Calculated properties

[r2SCAN + spin-orbit coupling] In2HfBr6 in R-3, #148: r2SCAN band gap with spin-orbit coupling = 2.72 eV
[r2SCAN + spin-orbit coupling] Ba3Te2F2 in C2/m: r2SCAN band gap with spin-orbit coupling = 2.09 eV